With DFT (r2SCAN), we obtain for I on Ge's site in zinc-blende GeSi (F-43m) a dNN(I–Si) at q = 0 of 2.69 Å and an I off-site displacement, q = 0 of 0.14 Å. Calculations on an I atom occupying a Ge lattice site in GeSi3 (P-4m2) (an ordered alloy) with hybrid DFT (HSE06) yield a dNN(I–Si) at q = +2 of 2.72 Å, an I off-site displacement, q = +2 of 0.04 Å, a dNN(I–Si) at q = +1 of 2.71 Å, an I off-site displacement, q = +1 of 0.09 Å, a dNN(I–Si) at q = 0 of 2.68 Å and an I off-site displacement, q = 0 of 0.32 Å. With DFT (r2SCAN), we obtain for I on a lattice site in diamond cubic Si a dNN(I–Si) at q = +2 of 2.70 Å, an I off-site displacement, q = +2 of 0.05 Å, a dNN(I–Si) at q = 0 of 2.69 Å and an I off-site displacement, q = 0 of 0.38 Å. Calculations on an I atom occupying a C lattice site in 4H-SiC (on the 2b site with 4 Si neighbours at a mean 1.88 Å) with DFT (r2SCAN) (remark: this charge state isn't settled) yield a dNN(I–Si) at q = -1 of 2.40 Å and an I off-site displacement, q = -1 of 0.07 Å.